Simulation summary

scalar-relativistic r2SCAN predicts that the isolated neutral V–Kr diatomic system (different orbitals for different spins, lowest state found) has a net unpaired electron count at an internuclear distance of 0.6 Å of 1, a net unpaired electron count at an internuclear distance of 0.7 Å of 3, a net unpaired electron count at an internuclear distance of 0.8 Å of 3, a net unpaired electron count at an internuclear distance of 0.9 Å of 3, a net unpaired electron count at an internuclear distance of 1 Å of 3 and a net unpaired electron count at an internuclear distance of 1.1 Å of 5.
scalar-relativistic r2SCAN gives an isolated pair of neutral Li and W atoms (lowest electronic state found, spin-unrestricted) a net unpaired electron count at an internuclear distance of 0.9 Å of 1, a net unpaired electron count at an internuclear distance of 1 Å of 1, a net unpaired electron count at an internuclear distance of 1.1 Å of 1, a net unpaired electron count at an internuclear distance of 1.2 Å of 1, a net unpaired electron count at an internuclear distance of 1.3 Å of 1 and a net unpaired electron count at an internuclear distance of 1.4 Å of 1.